DFT (r2SCAN) run on In2SnS [R-3m] finished: crystal density = 6.244 g/cm³, average nearest-neighbour interatomic distance = 2.894 Å, length of lattice vector a = 3.942 Å, unit-cell parameter c = 22.55 Å, mean distance d_avg of the 6 nearest atoms from the Sn site = 3.079 Å
DFT-PBEsol run on Cd1 Sm2 Y1 [No. 99] finished: crystal density = 6.918 g/cm³, average nearest-neighbour interatomic distance = 3.298 Å, length of lattice vector a = 3.702 Å, unit-cell parameter c = 8.795 Å, mean distance d_avg of the 12 nearest atoms from the Cd site = 3.379 Å
DFT-PBEsol run on Ga1 N3 Sc2 [No. 10] finished: crystal density = 5.216 g/cm³, average nearest-neighbour interatomic distance = 2.170 Å, length of lattice vector a = 5.420 Å, lattice constant b = 3.114 Å, unit-cell parameter c = 7.608 Å, angle between the a and c axes of the conventional cell = 90.70 degrees
r2SCAN+D3(BJ) run on ordered In₂S₀.₅Se₀.₅Te₂ [No. 6] finished: crystal density = 6.129 g/cm³, average nearest-neighbour interatomic distance = 2.744 Å, length of lattice vector a = 7.260 Å, lattice constant b = 4.099 Å, unit-cell parameter c = 10.18 Å, angle between the a and c axes of the conventional cell = 104.9 degrees
DFT (r2SCAN) run on Br5 Nb1 Rb2 Se1 [No. 107] finished: crystal density = 4.118 g/cm³, average nearest-neighbour interatomic distance = 2.801 Å, length of lattice vector a = 7.450 Å, unit-cell parameter c = 10.79 Å, average nearest-neighbor distance for bromine atoms = 2.622 Å
hybrid DFT (HSE06) run on Zn5HgS2Te4 [P3m1] finished: crystal density = 5.674 g/cm³, average nearest-neighbour interatomic distance = 2.535 Å, length of lattice vector a = 4.227 Å, unit-cell parameter c = 20.84 Å, mean distance d_avg of the 4 nearest atoms from the Zn site = 2.568 Å
DFT (r2SCAN) run on Ag1 Ba2 Sr1 [No. 123] finished: crystal density = 4.142 g/cm³, average nearest-neighbour interatomic distance = 3.685 Å, length of lattice vector a = 4.163 Å, unit-cell parameter c = 10.88 Å, mean distance d_avg of the 8 nearest atoms from the Ag site = 3.526 Å
DFT (r2SCAN) run on Al2Ge2O7 [C2/m] finished: crystal density = 4.401 g/cm³, average nearest-neighbour interatomic distance = 1.768 Å, length of lattice vector a = 5.970 Å, lattice constant b = 8.292 Å, unit-cell parameter c = 4.853 Å, angle between the a and c axes of the conventional cell = 102.2 degrees
DFT (r2SCAN) run on La1 O4 V1 [No. 125], P = 1.5 GPa finished: crystal density = 5.313 g/cm³, average nearest-neighbour interatomic distance = 1.854 Å, shortest V nearest-neighbor distance = 1.722 Å
DFT (r2SCAN) run on As1 H1 K1 Na1 [No. 156] finished: crystal density = 2.321 g/cm³, average nearest-neighbour interatomic distance = 2.260 Å, length of lattice vector a = 5.085 Å, unit-cell parameter c = 4.410 Å, avg. 1NN shell distance (As site) = 1.543 Å
DFT-PBEsol run on Se4 Sn3 [No. 55] finished: crystal density = 5.784 g/cm³, average nearest-neighbour interatomic distance = 2.740 Å, length of lattice vector a = 8.138 Å, lattice constant b = 11.76 Å, unit-cell parameter c = 4.032 Å, avg. 1NN shell distance (Sn site) = 2.997 Å
DFT (r2SCAN) run on Ag2 Pt1 [No. 139] finished: crystal density = 13.84 g/cm³, average nearest-neighbour interatomic distance = 2.814 Å, length of lattice vector a = 2.814 Å, unit-cell parameter c = 12.45 Å, mean distance d_avg of the 12 nearest atoms from the Ag site = 2.861 Å
DFT (r2SCAN) run on O8 Ru1 W3 [No. 71] finished: crystal density = 9.814 g/cm³, average nearest-neighbour interatomic distance = 1.970 Å, length of lattice vector a = 5.589 Å, lattice constant b = 6.855 Å, unit-cell parameter c = 6.894 Å, average distance between Ru and its 6 nearest neighbours = 2.034 Å
DFT (r2SCAN) run on BaMgAu2Si2 [P-3m1] finished: crystal density = 7.816 g/cm³, average nearest-neighbour interatomic distance = 2.732 Å, length of lattice vector a = 4.347 Å, unit-cell parameter c = 7.940 Å, mean distance d_avg of the 7 nearest atoms from the Si site = 2.787 Å
DFT (r2SCAN) run on Ag2 Au2 Se4 Th1 [No. 12] finished: crystal density = 9.321 g/cm³, average nearest-neighbour interatomic distance = 2.731 Å, length of lattice vector a = 14.46 Å, lattice constant b = 4.205 Å, unit-cell parameter c = 7.830 Å, angle between the a and c axes of the conventional cell = 119.9 degrees
DFT (r2SCAN) run on Mg2ZnTe3 [P-3m1] finished: crystal density = 5.412 g/cm³, average nearest-neighbour interatomic distance = 2.924 Å, length of lattice vector a = 4.152 Å, unit-cell parameter c = 10.21 Å, mean distance d_avg of the 6 nearest atoms from the Te site = 2.940 Å